DFT results

When Mg₂Sc₃TiC₂Sn₂ (Fmmm) is calculated with PBEsol+DMFT, the maximum PM-phase persistent d-shell moment is 0.291 μB, the largest instantaneous d-shell magnetic moment is 1.602 μB and the ratio of the quasiparticle effective mass to the band mass is 1.172. When NiAuSn₄ (P4/mmm) is calculated with PBEsol+DMFT, the maximum PM-phase persistent d-shell moment is 0.043 μB, the largest instantaneous d-shell magnetic moment is 0.953 μB and the ratio of the quasiparticle effective mass to the band mass is 1.074. We ran PBEsol+DMFT on Ni₇Al (I4/mmm) (-1.5% biaxial strain parallel to (100)) and found that its maximum PM-phase persistent d-shell moment is 0.276 μB, its largest instantaneous d-shell magnetic moment is 1.039 μB and its ratio of the quasiparticle effective mass to the band mass is 1.936. We ran PBEsol+DMFT on FeGeO3 (Pmma) (on the lattice of CuGeO3) and found that its maximum PM-phase persistent d-shell moment is 3.842 μB and its largest instantaneous d-shell magnetic moment is 3.863 μB. We ran PBEsol+DMFT on Ta₅VC₆ (P3̄m1) and found that its maximum PM-phase persistent d-shell moment is 0.190 μB, its largest instantaneous d-shell magnetic moment is 1.773 μB and its ratio of the quasiparticle effective mass to the band mass is 1.089. When LaCo₂Ga₂B (P4/mmm) is calculated with PBEsol+DMFT, the maximum PM-phase persistent d-shell moment is 0.374 μB, the largest instantaneous d-shell magnetic moment is 1.444 μB and the ratio of the quasiparticle effective mass to the band mass is 1.541. We ran PBEsol+DMFT on La₂TiInO₆ (R3̄) and found that its maximum PM-phase persistent d-shell moment is 0.919 μB and its largest instantaneous d-shell magnetic moment is 1.328 μB. When NaRhCl₆ (R3̄) is calculated with PBEsol+DMFT, the maximum PM-phase persistent d-shell moment is 0.324 μB, the largest instantaneous d-shell magnetic moment is 1.392 μB and the ratio of the quasiparticle effective mass to the band mass is 1.133. We ran PBEsol+DMFT on Hf₂CrN (P3̄m1) and found that its maximum PM-phase persistent d-shell moment is 2.758 μB and its largest instantaneous d-shell magnetic moment is 3.272 μB. We ran PBEsol+DMFT on W2IrRh (Cmmm) and found that its maximum PM-phase persistent d-shell moment is 0.045 μB, its largest instantaneous d-shell magnetic moment is 1.264 μB and its ratio of the quasiparticle effective mass to the band mass is 1.021. We ran PBEsol+DMFT on CoNi₃Al₂ (P2/m) and found that its maximum PM-phase persistent d-shell moment is 0.868 μB, its largest instantaneous d-shell magnetic moment is 1.592 μB and its ratio of the quasiparticle effective mass to the band mass is 2.027. We ran PBEsol+DMFT on Co₂SiGe₂ (P3̄m1) and found that its maximum PM-phase persistent d-shell moment is 0.061 μB, its largest instantaneous d-shell magnetic moment is 1.323 μB and its ratio of the quasiparticle effective mass to the band mass is 1.207. When Pt4NiHg (P4/mmm) is calculated with PBEsol+DMFT, the maximum PM-phase persistent d-shell moment is 0.398 μB, the largest instantaneous d-shell magnetic moment is 1.051 μB and the ratio of the quasiparticle effective mass to the band mass is 1.373. We ran PBEsol+DMFT on Fe₂RuAl₃ (P4/mmm) and found that its maximum PM-phase persistent d-shell moment is 0.678 μB, its largest instantaneous d-shell magnetic moment is 1.782 μB and its ratio of the quasiparticle effective mass to the band mass is 1.762. When θ-manganese mononitride (uniaxial strain ε = -3% along [110]) is calculated with PBEsol+DMFT, the maximum PM-phase persistent d-shell moment is 3.666 μB and the largest instantaneous d-shell magnetic moment is 3.849 μB. When W₃VSe₄Te₄ (Pmm2) is calculated with PBEsol+DMFT, the maximum PM-phase persistent d-shell moment is 0.460 μB, the largest instantaneous d-shell magnetic moment is 1.895 μB and the ratio of the quasiparticle effective mass to the band mass is 1.325.